With r2SCAN, we obtain for a silicon vacancy near the interface between SiO$_{2}$ and Si$_{0.75}$Ge$_{0.25}$(001) strained to the Si lattice (3.3 Å into the Si0.75Ge0.25 from interface 2, at a site bonded to 1 Ge + 3 Si) (remark: one site in one model; shallow levels aren't counted; the defect moves or rebonds away from this site) a sole stable charge state within the Si$_{0.75}$Ge$_{0.25}$ band gap of -1 e.
With r2SCAN, we obtain for a Si dangling bond (backed by two Ge and one Si) with Sb in place of the Si near the interface of HfO2/SiO2 on Si0.75Ge0.25(001) strained to Si (0.6 Å into the Si0.75Ge0.25 from interface 4, the lower (001) face of Si0.75Ge0.25 against SiO2) (remark: one site in one model; shallow levels aren't counted) a sole stable charge state within the Si$_{0.75}$Ge$_{0.25}$ band gap of 0.00 e.